DFT results

At the rev-vdW-DF2 level, the reaction CuCl* → Cu* + Cl* on Al/Cu-terminated η2-CuAl(001) (axes b < c < a) shows a transition-state Cu–Cl bond length for the bond being broken of 3.15 angstrom, a rigid-slab imaginary frequency at the first-order saddle point, given as a positive number of 62 cm-1, a net atomic Bader charges summed over the adsorbate in the transition state of -1.42 e and a ΔZPE‡ (forward) of -0.01 eV. At the rev-vdW-DF2 level, the surface reaction Ir(C2H4)* ⟶ Ir* + C2H4* over mixed Al–Ir-terminated IrAl (110) bearing 5.9 AlCl per nm² of precoverage (cell cross-section 1.02 nm^2) (remark: this method missed its lab check on clean surfaces' barriers; an adsorbed state may be short-lived; the layer rearranges into a higher form than its reference, and a lower one may exist; only an estimate, as no saddle converged) shows a reverse activation energy relative to the separately adsorbed products of 1.58 eV. According to rev-vdW-DF2, the reaction MoCp(CO)2(NO)(g) + 1/2 CH3CH(CH3)OH(g) → Mo(s) + 1/2 CpH(g) + 1/2 CH3C(CH3)O(g) + 5/8 CH2CHCCH(g) + 3/2 CO2(g) + 1/2 HCN(g) + 1/4 N2(g) (remark: this method missed its lab check, putting depositions too far uphill) has a reaction energy without zero-point or thermal corrections of 0.91 eV, a thermodynamic driving force as ΔG of reaction at 200 °C, each gas at 1 bar of -0.95 eV, a thermodynamic driving force as ΔG of reaction at 300 °C, each gas at 1 bar of -1.31 eV and a thermodynamic driving force as ΔG of reaction at 400 °C, each gas at 1 bar of -1.66 eV. At the r2SCAN on r2SCAN+rVV10 geometries level, an F atom (bonded to S; one of 5 alike) of intact adsorbed SF6 on OH-terminated m-ZrO2(-111) (4.5 bridging OH nm⁻²) (coverage 0.75 × 10¹⁴ cm⁻²) shows a ground-state QTAIM charge of F of -0.67 e and a difference between the highest and lowest initial-state F 1s shifts of like atoms of 0.09 eV. At the harmonic transition-state theory on optB88-vdW//rev-vdW-DF2 level, the reaction Ru(acac)3* → Ru(acac)2* + acac* on Ru(0001) precovered with 3.1 C2H5 per nm² (1.59 nm² cell, acac: acetylacetonate) (remark: the same calculation in rev-vdW-DF2 missed its lab check on clean surfaces' barriers; a lower path may have been missed; any barrier to entering the layer is left out; only an estimate, as no saddle converged; may be too fast, as any rise to the separated fragments isn't counted) shows a log10(reaction probability per collision from the gas) at 300 °C, site blocking by the layer ignored of 0.0. At the r2SCAN+rVV10 level, monoclinic Hf0.5Zr0.5O2 (P21/c) with Mg on 3.12% of its metal sites, 1.56% of its O sites vacant as charge compensation and an extra 1.56% vacant without it (stress-free, Zr16Hf15MgO62 SQS supercell, one configuration) shows a lattice parameter β of the monoclinic cell of 99.2 degrees and a V/N_cation of 34.56 Å³. According to HSE06 (partly with r2SCAN force constants) + T-matrix and Boltzmann transport, F on Se's site in zinc-blende ZnSe [F-43m] (charge +1, F relaxed off the site, no free-carrier scattering, 1e20 defects/cm³) (remark: the same calculation in r2SCAN missed its lab check on dopants that give free carriers; the defect's scattering is probably a little low) has a lattice thermal conductivity at room temperature with a boundary scattering length of 20 nm of 3.01 W/m-K, a lattice thermal conductivity at room temperature with a boundary scattering length of 100 nm of 4.76 W/m-K and a lattice thermal conductivity at room temperature with a boundary scattering length of 1000 nm of 6.77 W/m-K. According to DFT-r2SCAN, diffusion of the interstitial N along the coincidence interface of tetragonal WSi2(110) with Ti-terminated TiN(111) (lattices matched 4:9 by surface cells, in-plane rotation 0.2°, TiN lattice strained to fit by 1.2% and 0.4%) (remark: this method missed its lab check; an idealized interface) has an E_seg relative to the same defect in bulk WSi2 (negative = bound) of -3.89 eV. At the DFT-r2SCAN level, a freestanding 3.11 nm thick membrane with (110) surface orientation, made of Al2Cu [#140] ([001] transport at 300 K, 29-atomic-layer slab with two Al-terminated surfaces, each cleaved 1.35 Å above the underlying Al layer, top side carrying an ordered N adlayer of 4.9 × 10¹⁴ atoms/cm²) (remark: not checked against measurements) shows a Sharvin conductance per unit width of 24.3 G₀/nm, a ballistic conductance per unit cross-sectional area of 0.607 ×10¹⁵ S/m², a Sharvin conductance per unit area relative to the bulk value of 0.544, a (σ/τ)/(σ/τ)_bulk at equal constant τ of 0.379 and a ballistic conductance normalized to the clean-film value in the same crystallographic direction of 0.689. According to r2SCAN+rVV10 on rescaled rev-vdW-DF2 geometries, atomic nitrogen occupying a subsurface interstice of silicon/titanium-terminated Ti5Si3(0001) (2.1 N atoms/nm², lowest-energy site 2.15–4.3 Å below the surface) (remark: the same calculation in rev-vdW-DF2 missed its lab check on pure metals; the slab may have a lower magnetic state) has an energy change on absorbing one nitrogen atom from NH3 gas, leaving 3/2 H2 in the gas phase (negative if energy is released) of -3.37 eV and an E − E(N on surface) of -1.67 eV. According to harmonic transition-state theory on optB88-vdW//rev-vdW-DF2, the reaction SiCl3* → SiCl2* + Cl* on Si-terminated NiSi2(111) precovered with 7.8 O per nm² (1.15 nm² cell) (remark: the same calculation in rev-vdW-DF2 missed its lab check on clean surfaces' barriers; the surface itself rearranges; the layer rearranges into a lower form than its reference; the layer has a lower arrangement that the search missed; counts from the reactant's rearranged layer; the search may have missed a lower arrangement of the layer; may include a further rebuilding of the surface; may be too fast, as any rise to the separated fragments isn't counted) has a log₁₀ of the forward rate constant kf (s⁻¹) at 200 °C of 9.5, a log₁₀ of the forward rate constant kf (s⁻¹) at 300 °C of 10.1 and a log₁₀ of the forward rate constant kf (s⁻¹) at 400 °C of 10.4. According to DFT-r2SCAN, the S–S complex (SO–SO) in monoclinic Ga2O3 (lowest-energy configuration for each charge state) (remark: not checked against measurements) has a ΔV_rel (q = +2, EF = EV) of 19.4 Å³, a relaxation volume for q = +2, EF at the CBM of 33.8 Å³, a linear strain dependence of the formation energy under in-plane biaxial tension on (001), defect charge +2, Fermi level pinned at the valence band edge of -181 meV/% and a strain sensitivity of the charged-state formation energy at the VBM, q = +2, uniaxial tensile stress along [100], signed per unit tensile strain of 6 meV/%. According to RPBE on r2SCAN+rVV10 geometries, one Li atom on free-standing monolayer 1H-MoS2 with two S vacancies, one in each face and as close as they can be, at 6% biaxial tension (remark: the same calculation in r2SCAN+rVV10 missed its lab check) has an Eb at the lowest-energy site, relative to the free atom (positive = bound) of 2.53 eV, an ETS − E_free atom for penetration through the sheet of -0.70 eV, an energy relative to an adatom on the pristine sheet at its deepest site of -0.29 eV and an energy difference between the penetration transition state and an adatom on the pristine sheet, positive if the transition state is higher of 1.54 eV. According to DFT-r2SCAN, Zn diffusion by exchange with a vacancy in AlOs [#221] (substitutional on the Al site, paired with V_Al) has a q_Bader(Zn) at the transition state of 0.41 e, a magnetic moment of Zn at the transition state of 0 Bohr magnetons, a relaxation volume at the saddle point of 1.1 Å³, a minimum Zn-Os distance at the transition state of 2.57 angstrom and a minimum Zn-Al distance at the transition state of 2.95 angstrom. At the DFT-HSE06 level, vanadium substituting for Si next to Cl substituting for C in 4H-SiC (4H polytype, charge +2, spin 1, on the quasi-cubic site of C and the quasi-cubic site of Si, about C3v symmetry, nucleus: Cl with 3 Si at 2.29 Å and 1 V at 2.35 Å, part of the defect, 2.35 Å from the atom with the most spin) shows an eQV_zz/h for ³⁵Cl of 5.38 MHz, a ηQ of 0.00, a N↑ − N↓ in the atom's Voronoi cell of 0.033 electrons, a PAW-sphere s spin population of the atom of -0.002 electrons, a spin-up minus spin-down p occupation in the atom's PAW sphere of -0.011 electrons and an atomic d spin population ρd (PAW sphere) of 0.014 electrons. At the RPBE on r2SCAN geometries level, interstitial vanadium diffusion in Ti3SiC2 [#194] shows a magnetic moment of V at the transition state of 0.76 Bohr magnetons.